the Pb₂CdSeTe₂(112̄0) surface in P3m1, no. 156 (10.9 Å thick) was studied in HISS, where its valence band maximum below the vacuum level equals 5.39 eV.
the Cu₂SiSe₃(100) surface in Cmc2₁, no. 36 (11.5 Å thick) was studied in HISS, where its valence band maximum below the vacuum level equals 5.89 eV.
Within PBEsol, a film, in (112̄0) orientation, of NaAcTe₂ (sodium actinium telluride) (slab thickness ca. 9 Å, Miller indices {110} referred to the underlying cubic lattice) is found to have a valence band maximum below the vacuum level of 4.49 eV.
Within HISS, the Ra₂AsI(112̄0) surface in R3̄m, no. 166 (7.4 Å thick) is found to have a valence band maximum below the vacuum level of 3.20 eV.
Within PBEsol, the Cs₂GeF₂Cl₄(100) surface in I4/mmm, no. 139 (3.5 Å thick) is found to have a valence band maximum below the vacuum level of 6.50 eV.
Within r²SCAN, the Sr₂AlGeP(010) surface in P2₁/m, no. 11 (4.2 Å thick) is found to have a valence band maximum below the vacuum level of 2.51 eV.
Within r²SCAN, a sheet of CoSb2O3Br2 in P-1 (2 layers) (remark: not the ground state) is found to have a valence band maximum below the vacuum level of 5.75 eV.
Within r2SCAN+rVV10, the NaLi₂AsO₄(110) surface in Pmn2₁, no. 31 (8.4 Å thick) is found to have a valence band maximum below the vacuum level of 5.76 eV.
the cesium iodate(110) surface in Pmn2₁, no. 31 (15.0 Å thick) was studied in N12, where its valence band maximum below the vacuum level equals 5.66 eV.
Within LDA, the (100) surface of Ca3HfZr2N6 in C2/m (21.1 Å film) is found to have a valence band maximum below the vacuum level of 3.60 eV.
The (10-10) surface of Cs3ClBr2 in P-3m1 (4.3 Å film) was studied in vdW-DF3-opt2, where its valence band maximum below the vacuum level equals 5.10 eV.
Within HISS+SOC, the (001) facet of KAl₂NbO₆ (potassium aluminum niobium oxide) in C2/c, no. 15 (8.5 Å thick) is found to have a valence band maximum below the vacuum level of 7.74 eV.